Computed values

According to rev-vdW-DF2 on r2SCAN+rVV10 geometries, one Kr atom in amorphous SiO2 with one OH group to six Si (modelled as Si36O75H6) (remark: not checked against measurements; the glass is a bond-switching model) has an incorporation energy at the lowest-energy site (relative to the isolated gas species, negative if bound, median of 5 supercells) of -0.27 eV. According to rev-vdW-DF2 on r2SCAN+rVV10 geometries, one He atom in OSG (SiCOH) with a Si-CH$_2$-Si to Si-O-Si ratio of 1:3 (Si$_{32}$C$_{16}$O$_{48}$H$_{32}$ cell) (remark: not checked against measurements; the glass is a bond-switching model) has an incorporation energy at the lowest-energy site (relative to the isolated gas species, negative if bound, median of 5 supercells) of -0.04 eV. According to rev-vdW-DF2 on r2SCAN+rVV10 geometries, one H2O molecule in Sc$_2$O$_3$ (amorphous) (remark: not checked against measurements; a learned potential made the glass; for the intact gas, which may also react with the glass) has an incorporation energy at the lowest-energy site (relative to the isolated gas species, negative if bound, median of 5 supercells) of 0.06 eV. At the r2SCAN on r2SCAN+rVV10 geometries level, one H2 molecule in amorphous sp²-bonded BN (remark: not checked against measurements; the glass is a bond-switching model; for the intact gas, which may also react with the glass) shows an incorporation energy at the lowest-energy site (relative to the isolated gas species, negative if bound, median of 5 supercells) of -0.05 eV.